Computed values

| crystal | symmetry | case | theory | remark | result |
|---|---|---|---|---|---|
| In3 Zn2 | - | film, in (100) orientation,, approximately 11 Å thick, with Mg on the outermost In sites | HSE06 | - | electronic DOS in a window of about ±0.2 eV centered on the Fermi energy 0.388 states/eV per atom |
| Al5 Rh1 Ru4 | - | film, in (110) orientation,, approximately 9 Å thick, {310} in cubic notation, with gallium replacing the outermost aluminum | HSE12s+SOC | - | electronic DOS in a window of about ±0.2 eV centered on the Fermi energy 0.448 states/eV per atom |
| Ge1 Mo1 Ru1 | P-6m2 | (11-20) face, 4.2 Å slab | HSEsol+SOC | - | electronic DOS in a window of about ±0.2 eV centered on the Fermi energy 0.476 states/eV per atom |
| MgNi6In5 | C2/m | (100) surface, 19.6 Å film | PBEsol | - | electronic DOS in a window of about ±0.2 eV centered on the Fermi energy 0.549 states/eV per atom |
| Sc3Zr2N4 | R-3m | (10-11) surface, 11.0 Å film | r2SCAN | - | electronic DOS in a window of about ±0.2 eV centered on the Fermi energy 0.468 states/eV per atom |
| Al4 Ga4 Mg5 | I4/m | (100) face, 7.7 Å slab | HSE06 | doubtful | electronic DOS in a window of about ±0.2 eV centered on the Fermi energy 0.289 states/eV per atom |
| Ga1 Ni1 V4 | Cmmm | (100) face, 3.9 Å slab | r²SCAN+rVV10 | - | electronic DOS in a window of about ±0.2 eV centered on the Fermi energy 1.239 states/eV per atom |
| Ge1 Ir2 La1 Si1 | I4mm | (100) face, 4.1 Å slab | HISS | - | electronic DOS in a window of about ±0.2 eV centered on the Fermi energy 0.427 states/eV per atom |
| Co1 Ru2 | P-3m1 | (0001) face, 12.6 Å slab | PBEsol+SOC | - | electronic DOS in a window of about ±0.2 eV centered on the Fermi energy 1.577 states/eV per atom; highest spin magnetic moment among all atomic sites 0.928 Bohr magnetons; highest atom-resolved orbital moment m_L in absolute value 0.050 Bohr magnetons |
| Cu1 Rh8 | I4/mmm | - | r²SCAN+SOC | - | electronic DOS in a window of about ±0.2 eV centered on the Fermi energy 1.608 states/eV per atom |
| Cr1 Pd8 | I4/mmm | (100) face, 8.2 Å slab | r²SCAN+rVV10 | not the ground state | electronic DOS in a window of about ±0.2 eV centered on the Fermi energy 1.590 states/eV per atom; spin polarisation of the electronic states near the Fermi level 47.04 %; highest spin magnetic moment among all atomic sites 3.367 Bohr magnetons |
| LaYAg2 | Fm-3m | (110) surface, 13.0 Å film | r2SCAN | - | electronic DOS in a window of about ±0.2 eV centered on the Fermi energy 0.886 states/eV per atom |
| Co1 Ru3 | P63/mmc | (0001) face, 4.2 Å slab | r2SCAN | - | electronic DOS in a window of about ±0.2 eV centered on the Fermi energy 1.181 states/eV per atom; spin polarisation of the electronic states near the Fermi level 19.48 %; highest spin magnetic moment among all atomic sites 2.124 Bohr magnetons |
| Mg4 Ni1 Sc5 | P4/mmm | (101) face, 12.6 Å slab | PBEsol | - | electronic DOS in a window of about ±0.2 eV centered on the Fermi energy 1.153 states/eV per atom; spin polarisation of the electronic states near the Fermi level 11.81 %; highest spin magnetic moment among all atomic sites 0.343 Bohr magnetons |
| WMo2Ge6 | Fmmm | (100) surface, 9.3 Å film | r2SCAN | - | electronic DOS in a window of about ±0.2 eV centered on the Fermi energy 0.618 states/eV per atom |
| Pt3SSe2Te3 | Cm | sheet, 2 layers | r²SCAN+rVV10 | - | electronic DOS in a window of about ±0.2 eV centered on the Fermi energy 0.223 states/eV per atom |
| Pt5 Sc2 Zn1 | Pbam | (100) face, 5.6 Å slab | WC | - | electronic DOS in a window of about ±0.2 eV centered on the Fermi energy 0.402 states/eV per atom |
| LaRhNiAl2 | P4/nmm | - | BEEF-vdW | - | electronic DOS in a window of about ±0.2 eV centered on the Fermi energy 0.645 states/eV per atom |
| Se2 Te2 Ti1 Zr1 | Pm | freestanding sheet, N = 2 layers | rVV10 | - | electronic DOS in a window of about ±0.2 eV centered on the Fermi energy 0.314 states/eV per atom |
| Ge3 Hf4 Mo1 | I4/mcm | (101) face, 9.3 Å slab | PBEsol | - | electronic DOS in a window of about ±0.2 eV centered on the Fermi energy 0.725 states/eV per atom |
| Ga4 Pd1 Sc5 | P4/mmm | (110) face, 9.4 Å slab | r2SCAN | - | electronic DOS in a window of about ±0.2 eV centered on the Fermi energy 0.748 states/eV per atom |
| Co2 Ga2 Sn1 | P-3m1 | (0001) face, 14.6 Å slab | r2SCAN | - | electronic DOS in a window of about ±0.2 eV centered on the Fermi energy 0.742 states/eV per atom |
| Ga1 Ni2 P1 | - | film, in (010) orientation,, thickness ≈ 8 Å, indices referred to the ordered cell, As substituted for the outermost P | HISS+SOC | - | electronic DOS in a window of about ±0.2 eV centered on the Fermi energy 0.358 states/eV per atom |
| Al2 Co1 Ti1 | R-3m | (11-20) face, 8.3 Å slab | r2SCAN | - | electronic DOS in a window of about ±0.2 eV centered on the Fermi energy 0.701 states/eV per atom; spin polarisation of the electronic states near the Fermi level -10.08 %; highest spin magnetic moment among all atomic sites 1.583 Bohr magnetons |
| Ag1 Au1 Mg1 Y1 | F-43m | (110) face, 4.9 Å slab | PBEsol | - | electronic DOS in a window of about ±0.2 eV centered on the Fermi energy 0.935 states/eV per atom |
| Al2 Ta3 | P4/mbm | (101) face, 10.8 Å slab | PBEsol | - | electronic DOS in a window of about ±0.2 eV centered on the Fermi energy 0.539 states/eV per atom |
| Sr2LaTe3 | P-3m1 | (10-10) surface, 11.9 Å film | MVS | - | electronic DOS in a window of about ±0.2 eV centered on the Fermi energy 0.536 states/eV per atom |
| Co3 V1 | - | film, in (0001) orientation,, thickness t ≈ 14 Å | PBEsol | doubtful | electronic DOS in a window of about ±0.2 eV centered on the Fermi energy 1.004 states/eV per atom; spin polarisation of the electronic states near the Fermi level -22.77 %; highest spin magnetic moment among all atomic sites 1.183 Bohr magnetons |
| V5Mo2 | - | (100) film, about 9 Å thick ({332} on the underlying cubic axes), with Ta for the outermost V | HSE06 | - | electronic DOS in a window of about ±0.2 eV centered on the Fermi energy 0.577 states/eV per atom |
| Ni1 Pd1 Sr1 Zn1 | R3m | - | LDA | - | electronic DOS in a window of about ±0.2 eV centered on the Fermi energy 0.446 states/eV per atom; average Fermi velocity 5.683 10⁵ m/s |
| Au3 Ga1 Mg4 | P4/mmm | - | OFR2 | - | electronic DOS in a window of about ±0.2 eV centered on the Fermi energy 0.285 states/eV per atom |
| Ag1 Au4 Pt1 | Cmc21 | (010) face, 14.8 Å slab | HISS | - | electronic DOS in a window of about ±0.2 eV centered on the Fermi energy 0.275 states/eV per atom |